At the PBE0 level, alpha-rhombohedral boron ((11-20) in-plane biaxial strain of +2.4%) shows a computed band-gap energy of 2.62 eV. When unstrained B (β, R-3m) is measured, the band gap is 1.53 eV (direct).
According to DFT-HSE06, Ti2RhCu3Al2 [#156] has a computed band-gap energy of 0.00 eV.